DFT results

| formula | space group | system | theory | remark | valence band maximum below the vacuum level [eV] | experiment |
|---|---|---|---|---|---|---|
| alpha-PtO2 | P-3m1, trigonal | 2D form, 3 layers thick | HSE06@PBE | - | 8.1 | - |
| orthorhombic Al2O3(100) surface | Pbcn, orthorhombic | 3.5 Å thick film | DFT (r2SCAN) | - | 6.4 | - |
| Sb4S3Te3 | - | 2D form | PBE+D3 | doubtful | 6.0 | - |
| Cs2GeCl6 | Fm-3m | (111) surface, 11.4 Å film | LAK | - | 7.0 | - |
| rhombohedral GaTe | R3m, rhombohedral | 2D form, 2 layers thick | rev-vdW-DF2 | doubtful | 5.1 | GaTe (C2/m): ionisation energy 4.95 eV |
| Ta2O5 | Cmmm | (010) surface, 19.5 Å film | DFT (PBEsol) | - | 5.6 | - |
| Ge2SeS | - | 2D form | hybrid DFT (HSE06) | - | 4.5 | - |
| thortveitite (Sc2Si2O7) | - | (110) slab, 10.1 Å thick film | DFT (LDA) | - | 7.5 | - |
| Ba2LaTaO6 | C2/m | (010) surface, 12.3 Å film | DFT (PBEsol) | - | 4.6 | - |
| monoclinic Hf3S4Se2 | C2/m, monoclinic | 2D form, 2 layers thick | PBE+D3(BJ) | - | 5.8 | - |
| Hg2ZnS2Se | P3m1 | (11-20) surface, 10.4 Å film | r2SCAN+D3(BJ)-ATM | - | 5.8 | - |
| wurtzite CdSe(10-10) surface | - | 15.2 Å thick film | DFT (r2SCAN) | - | 6.0 | CdSe (P63mc): ionisation energy 6.65 eV |